compound	space group	case	theory	remark	result
orthorhombic Hf2ZrTiO8	C222	+1.6% [001] uniaxial strain	HSE06	-	theoretical direct band gap 4.519 eV
tetragonal Pd5TlSe	P4/mmm	-	PBEsol	-	volume per atom 16.4 Å³/atom
trigonal NbWS2Te2	P3m1	-1% [1-100] uniaxial strain	PBE+D3(BJ)	-	volume per atom 21.3 Å³/atom
tetragonal PbTiO3	-	-	PBEsol	doubtful: the result may have an error that comes from the set-up or the analysis	me* 0.83 m₀
tetragonal ScNbO4	P-4m2	-	MS2	doubtful: it includes the strain energy of another functional's geometry	formation energy from the elements -3.03 eV/atom
ZrSSe	-	nanosheet, using the TiSSe cell parameters	HSE06	doubtful: this k-mesh is coarse for a metal	work function Φ 5.37 eV
tetragonal CuAgAl2Se4	I-4	(001) plane strained biaxially by -1%	PBE0	-	theoretical bandgap 2.90 eV
tetragonal LaScAl2O6	P4/mmm	under 15 GPa pressure	PBE0	-	theoretical bandgap 4.26 eV
PbP	-	nanosheet	LAK	-	ionization potential (IP) 5.64 eV
trigonal MnFe2	P-3m1	-	PBEsol	-	a 3.926 Å; lattice constant c 4.807 Å; volumetric mass density 8.626 g/cm^3; mean NN distance 2.392 Å; min. Mn–1NN distance 2.389 Å; longest Mn–X distance (X = first-shell neighbor) 2.418 Å
rhombohedral Pb2Si3CGe4	R3m	under 3 GPa pressure	PBEsol	-	density of states N(E) averaged over approximately EF ± 0.2 eV 0.242 states/eV per atom
CoAuSn8	C222	on the lattice of PdAuSn8	WC	-	density of states N(E) averaged over approximately EF ± 0.2 eV 0.421 states/eV per atom
CaMg2As2	P-3m1	-	HSE06@PBE	-	theoretical bandgap 1.93 eV
orthorhombic PbMnCO4	Pnma	-	r2SCAN	-	largest single-site spin moment (m_max) 4.540 Bohr magnetons
hexagonal ordered CoBr1.5I0.5	P-6m2	-	PBE	-	theoretical bandgap 0.00 eV
Sn2Si3O10	C2	on the lattice of Ge2Si3O10	PBE	-	me* 0.88 m₀
rhombohedral GaAl6As5Sb2	R3m	(0001) plane strained biaxially by +0.8%	PBEsol	-	a 4.147 Å; lattice constant c 70.31 Å; volumetric mass density 4.043 g/cm^3; mean NN distance 2.490 Å; min. Al–1NN distance 2.462 Å; longest Al–X distance (X = first-shell neighbor) 2.658 Å
hexagonal Ca4Co3F14	P-62m	-	PBE+U	-	largest single-site spin moment (m_max) 2.780 Bohr magnetons
wurtzite Si0.5Ge0.5	P6_3mc	-3.6% [0001] uniaxial strain, lateral dimensions fixed	LDA	-	minimum optical phonon frequency ω_min at the Γ point (imaginary modes negative) 57.63 cm-1
RhNiCu	I4mm	-	AM05	-	volume per atom 11.8 Å³/atom
cubic CsRbSnCl6	F-43m	-	PET-OMat-S (machine-learned potential)	-	VRH shear modulus G 4.68 GPa; E_Hill 11.93 GPa; C11 13.74 GPa; C12 6.32 GPa; C44 5.47 GPa; Poisson's ratio from the Hill-averaged bulk and shear moduli 0.274
tetragonal PbZrO2Se	P4/mmm	-	PBE	-	me* 0.14 m₀
LiNbO3-type ZnGeO3	-	(0001) plane strained biaxially by -1%	PBE+D3	-	hole effective mass (harmonic mean over directions) 2.363 m₀; strain-induced change in total energy 2.724 meV per atom; ⟨σ∥⟩ (tension positive) -4.429 GPa
SrCuO2	Cmcm	-1% biaxial strain in the (001) plane	PBE	-	density of states N(E) averaged over approximately EF ± 0.2 eV 0.175 states/eV per atom; strain-induced change in total energy 1.899 meV per atom